Calculated properties

Compound, Space group, System, Theory, Remark, "Distance from Zr to its nearest atom (at the core, charge 0) [Å]", "Löwdin charge of Zr (at the core, charge 0) [e]", Distance of its best site from the core's centre (charge 0) [Å], Excess Voronoi volume of its best site in the clean core (charge 0) [%]
Si, Fd-3m, "zirconium impurity on a silicon site at a pure-edge Lomer dislocation, Burgers vector 1/2⟨110⟩, line along ⟨110⟩, glide plane (001), core structure: 5/7 ring, one defect per 15.4 Å of line", r2SCAN, the crystal between the cell's cores is strongly sheared, 2.59, 0.62, 4.4, 1.9